DFT results

Formula & Case & Theory & Sodium-23 electric quadrupole coupling constant eQV_zz/h [MHz] & η$_{EFG}$ & N↑ − N↓ in the atom's Voronoi cell [electrons] & N$_{s}$↑ − N$_{s}$↓ in the atom's PAW sphere [electrons] & p-orbital spin population in the atom's PAW sphere [electrons] \\
\hline
cubic diamond (C) & Na$_{C}$ defect, charge -1, spin 1, about C2v symmetry, nucleus: Na with 12 C at 1.87 to 2.57 Å, part of the defect, 1.87 Å from the atom with the most spin & HSE & -9.39 & 0.06 & 0.102 & -0.004 & 0.084 \\